{"compound": "Cs4B9S9", "space_group": "P-1", "system": "(001) surface, ending in Cs over S, from the bulk band edges", "method": "HSE06 hybrid DFT", "ionization potential (IP) [eV]": 4.55}
{"compound": "Cd2OS (101)", "space_group": "I-42d", "system": "half a layer of Cd termination above S, from the bulk band edges", "method": "r2SCAN meta-GGA", "electron affinity (EA) [eV]": 5.41}
{"compound": "GaAuV (100)", "space_group": "P4/nmm", "system": "half a layer of GaAuV termination above GaAuV", "method": "r2SCAN meta-GGA", "specific surface energy [J/m2]": 1.48}
{"compound": "α-Al2O3", "space_group": "R-3c", "system": "interstitial O (O(i)), at the chemical potential limit most favorable to the defect", "method": "r2SCAN with HSE06 band edges", "remark": "further charges may be stable", "formation energy E_f of the defect with charge +1 for a Fermi level at the top of the valence band [eV]": 3.88, "formation energy E_f of the defect with charge 0 for a Fermi level at the top of the valence band [eV]": 5.12, "formation energy E_f of the defect with charge -1 for a Fermi level at the top of the valence band [eV]": 9.70, "formation energy E_f of the defect with charge -2 for a Fermi level at the top of the valence band [eV]": 13.76}
{"compound": "wolframite-type NbScO4", "system": "Cr at the Sc position (Cr(Sc))", "method": "r2SCAN with HSE06 band edges", "number of unpaired electrons in the +3 charge state": 0.00, "number of unpaired electrons in the +2 charge state": 1, "number of unpaired electrons in the +1 charge state": 2, "number of unpaired electrons in the 0 charge state": 3, "number of unpaired electrons in the -1 charge state": 4, "number of unpaired electrons in the -2 charge state": 5}
{"compound": "4H-SiC", "space_group": "P6_3mc", "system": "B-S pair (B(C)–S(C))", "method": "r2SCAN meta-GGA", "charge-state transition level (+1/0) referenced to the VBM [eV]": 2.45, "charge-state transition level (0/-1) referenced to the VBM [eV]": 2.64}
{"compound": "BiAgS2", "space_group": "R-3m", "system": "interstitial S (S(i)), at the chemical potential limit most favorable to the defect", "method": "r2SCAN with HSE06 band edges", "formation energy E_f of the defect with charge +2 for a Fermi level at the top of the valence band [eV]": 1.38, "formation energy E_f of the defect with charge +1 for a Fermi level at the top of the valence band [eV]": 1.20, "formation energy E_f of the defect with charge 0 for a Fermi level at the top of the valence band [eV]": 1.03, "formation energy E_f of the defect with charge -2 for a Fermi level at the top of the valence band [eV]": 3.35}
{"compound": "Y3Si (001)", "space_group": "Pnma", "system": "Si termination above Y", "method": "r2SCAN meta-GGA", "vertical relaxation of surface silicon (negative towards the centre of the slab) [Å]": -0.50}
{"compound": "rhombohedral Cr2Se3", "method": "r2SCAN meta-GGA", "net magnetization [Bohr magnetons per atom]": 1.20}
{"compound": "BiY3O7", "space_group": "P-1", "system": "Cl at the O position (Cl(O)), Wyck. 2i, x/a = 0.07, y/b = 0.65, z/c = 0.62", "method": "HSE06 hybrid DFT", "charge-state transition level (+1/-1) referenced to the VBM [eV]": 1.81, "charge-state transition level (+1/-1) under the CBM [eV]": 1.24}
{"compound": "ReUC2 (100)", "space_group": "Pnma", "system": "URe termination above C", "method": "r2SCAN meta-GGA", "electron work function [eV]": 3.62}
{"compound": "α-quartz SiO2", "space_group": "P3_221", "system": "C-K pair (C(Si)–K(i))", "method": "r2SCAN meta-GGA", "charge-state transition level (+2/+1) referenced to the VBM [eV]": -0.06, "charge-state transition level (+1/0) referenced to the VBM [eV]": 4.33}
{"compound": "ordered Ge0.4375Si0.5625", "space_group": "Pm", "system": "Ga at the Ge position (Ga(Ge)), Wyckoff site 1a, x = 0.63, y = 0, z = 0.63", "method": "r2SCAN with HSE06 band edges", "charge-state transition level (0/-1) referenced to the VBM [eV]": 0.02, "charge-state transition level (0/-1) under the CBM [eV]": 0.97}
{"compound": "GaHf2", "space_group": "I4/mcm", "system": "Si at infinite dilution", "method": "r2SCAN meta-GGA", "remark": "it replaces Ga", "solution energy referenced to the solute chemical potential at saturation [eV]": 0.00, "ΔV on adding the solute [Å³ per solute atom]": -3.1}
{"compound": "Al16Ru7Zr6 (111)", "space_group": "Fm-3m", "system": "3 Zr termination above 3 Al", "method": "r2SCAN meta-GGA", "electron work function [eV]": 3.64}
{"compound": "ZnGeAsP (110)", "space_group": "I2_12_12_1", "system": "ZnGeAs2 termination above ZnGeP2, from the bulk band edges", "method": "HSE06 hybrid DFT", "ionization potential (IP) [eV]": 5.42}
{"compound": "spinel Y2MgS4", "space_group": "Fd-3m", "system": "interstitial Y", "method": "HSE06 hybrid DFT", "remark": "further charges may be stable", "charge-state transition level (+3/+2) referenced to the VBM [eV]": 2.17, "charge-state transition level (+3/+2) under the CBM [eV]": 0.61, "charge-state transition level (+2/+1) referenced to the VBM [eV]": 2.51, "charge-state transition level (+2/+1) under the CBM [eV]": 0.27}
{"compound": "Ho2Si4CN6", "space_group": "P2_1/c", "system": "vacancy on the C sublattice (V(C)), at the chemical potential limit most favorable to the defect", "method": "r2SCAN with HSE06 band edges", "remark": "further charges may be stable", "formation energy E_f of the defect with charge +4 for a Fermi level at the top of the valence band [eV]": -1.28, "formation energy E_f of the defect with charge +3 for a Fermi level at the top of the valence band [eV]": -0.88, "formation energy E_f of the defect with charge +2 for a Fermi level at the top of the valence band [eV]": -0.57, "formation energy E_f of the defect with charge +1 for a Fermi level at the top of the valence band [eV]": 1.72, "formation energy E_f of the defect with charge 0 for a Fermi level at the top of the valence band [eV]": 4.03, "formation energy E_f of the defect with charge -1 for a Fermi level at the top of the valence band [eV]": 7.42}
{"compound": "γ′-NiFe3N (100)", "system": "FeNi termination above Fe2N and, on the other side, Fe2N termination above FeNi", "method": "r2SCAN meta-GGA", "mean specific surface energy [J/m2]": 1.80, "mean surface stress (f_xx + f_yy)/2 (tension positive) [N/m]": 1.4}
{"compound": "Sr3Ga3SbSi2O14", "space_group": "P321", "system": "(10-10) surface, ending in O over Sr, from the bulk band edges", "method": "r2SCAN meta-GGA", "ionization potential (IP) [eV]": 7.45}
{"compound": "YMn0.5Cr0.5O3", "space_group": "Pnma", "system": "random-alloy phase", "method": "r2SCAN+U", "site-averaged size of the atomic-sphere spin moment on chromium [μB]": 2.41, "site-averaged size of the atomic-sphere spin moment on manganese [μB]": 3.35}
{"compound": "CoNiAs4", "space_group": "P2/m", "system": "(100) surface, ending in half a plane of Ni over As", "method": "r2SCAN meta-GGA", "vertical relaxation of surface nickel (negative towards the centre of the slab) [Å]": -0.50}
{"compound": "2H-WSe2", "space_group": "P6_3/mmc", "system": "N-Re pair (N(Se)–Re(W))", "method": "HSE06 hybrid DFT", "remark": "the donor level of Re_W is probably too deep", "binding energy (positive if bound) for p-type limit, E_F = E_v [eV]": -0.03, "binding energy (positive if bound) for E_F = E_v + E_g/2 [eV]": 0.33, "binding energy (positive if bound) for n-type limit, E_F = E_c [eV]": -0.07, "binding energy (positive if bound) for neutral pair from neutral constituents [eV]": 1.06}
{"compound": "monoclinic ZrO2", "space_group": "P2_1/c", "system": "Ca at the Zr position (Ca(Zr))", "method": "r2SCAN meta-GGA", "remark": "the host may rearrange around Ca_Zr(0)", "charge-state transition level (0/-2) referenced to the VBM [eV]": 0.49}
{"compound": "Pt2Nd2O7 (100)", "space_group": "Fd-3m", "system": "half a layer of Nd2Pt2 termination above O", "method": "r2SCAN meta-GGA", "electron work function [eV]": 3.63}
{"compound": "Bi2Ba4O", "space_group": "I4mm", "system": "vacancy on the Bi sublattice (V(Bi)), Wyckoff site 2a, x = 0, y = 0, z = 0.53", "method": "r2SCAN+rVV10 with HSE06 band edges", "number of unpaired electrons in the +2 charge state": 1, "number of unpaired electrons in the +1 charge state": 0.00}
{"compound": "PdSeO3", "space_group": "C2/m", "system": "vacancy on the Pd sublattice (V(Pd))", "method": "r2SCAN+rVV10 with HSE06 band edges", "number of unpaired electrons in the 0 charge state": 0.00, "number of unpaired electrons in the -1 charge state": 1, "number of unpaired electrons in the -2 charge state": 0.00}
{"compound": "BaSe3", "space_group": "P-421m", "system": "Ba and Se on each other's sites, charge: 0", "method": "r2SCAN+rVV10", "remark": "ends as another defect, in which an exchanged atom lies far from the site that it was given", "total energy change on exchanging the positions of two nearby atoms [eV]": 3.16}
{"compound": "Ag4SiO4", "space_group": "P42/n", "system": "Sr on Ag's site, in equilibrium with the phases into which the crystal would decompose", "method": "r2SCAN with HSE06 band edges", "remark": "further charges may be stable", "formation energy with the Fermi level at midgap [eV]": 2.04}
{"compound": "NaBa2ReO6", "space_group": "Fm-3m", "system": "(110) surface, ending in 2 O over NaBa2ReO2, from the bulk band edges", "method": "r2SCAN meta-GGA", "ionization potential (IP) [eV]": 5.84}
{"compound": "SnSrO3 (101)", "space_group": "Imma", "system": "O termination above Sn2O2, from the bulk band edges", "method": "r2SCAN meta-GGA", "electron affinity (EA) [eV]": 3.50}
{"compound": "CaAlSiN3", "space_group": "P21", "system": "(100) surface, ending in AlN over Ca, from the bulk band edges", "method": "r2SCAN meta-GGA", "electron affinity (EA) [eV]": 0.03}